| formula | symmetry | functional | remark | lowest optical phonon at the zone centre (negative if imaginary) [cm⁻¹] |
|---|---|---|---|---|
| NiPbCl6 | R-3, rhombohedral | DFT-PBEsol | - | 60.60 |
| PbWF6 | I4/m | MACE-MPA-0 (machine-learned potential) | doubtful | 26.03 |
| Y2InC | P63/mmc | DFT-PBEsol | - | 35.48 |
| Au8Ag3 | C2/m, monoclinic | EAM (force field) | - | 40.00 |